Task: estimate the r²SCAN+rVV10 result for Cl1 Cu1 F10 (No. 14).
Answer: energy separation ΔE to the next valence band 0.00 eV

Q: What does r²SCAN+rVV10 give for Br5 C1 Y3 (No. 2)?
A: The energy separation ΔE to the next valence band is 1.50 eV.

Task: estimate the DFT-r2SCAN result for Cd1 F6 K1 Rh1 (No. 74).
Answer: energy separation ΔE to the next valence band 0.03 eV

Q: What does DFT-r2SCAN give for Cu2 S3 Si1 Te1 Zn1 (No. 8)?
A: The energy separation ΔE to the next valence band is 0.16 eV.

Task: estimate the DFT-r2SCAN result for Pb3AlF9·H2O (P-1).
Answer: energy separation ΔE to the next valence band 0.24 eV

Task: estimate the r²SCAN+rVV10 result for AgZnCl3 (C2/c).
Answer: energy separation ΔE to the next valence band 0.00 eV

Q: What does r²SCAN+rVV10 give for Cl2 Pb2 S1 (No. 164)?
A: The energy separation ΔE to the next valence band is 1.06 eV.

Task: estimate the DFT-r2SCAN result for cubic perovskite CsCaF3 (Pm-3m).
Answer: energy separation ΔE to the next valence band 0.00 eV

Task: estimate the r²SCAN+rVV10 result for K2ZnTe2 (Ibam).
Answer: energy separation ΔE to the next valence band 0.00 eV

Q: What does DFT-r2SCAN give for Au1 O1 Se1 Y1 (No. 129)?
A: The energy separation ΔE to the next valence band is 0.00 eV.

Task: estimate the r²SCAN+rVV10 result for C11H19ClN2Pd (No. 2).
Answer: energy separation ΔE to the next valence band 0.01 eV

Task: estimate the DFT-r2SCAN result for Bi1 F4 In1 (No. 141).
Answer: energy separation ΔE to the next valence band 0.64 eV

Q: What does DFT-r2SCAN give for Cs2ZrAs2O6 (P-3m1)?
A: The energy separation ΔE to the next valence band is 0.00 eV.

Q: What does r²SCAN+rVV10 give for (C4H10O2N)Cl·H2O (No. 1)?
A: The energy separation ΔE to the next valence band is 0.09 eV.

Q: What does r²SCAN+rVV10 give for C6H5N5 (No. 9)?
A: The energy separation ΔE to the next valence band is 0.00 eV.

Q: What does r²SCAN+rVV10 give for Cs2Li2TeSe (P4mm)?
A: The energy separation ΔE to the next valence band is 0.00 eV.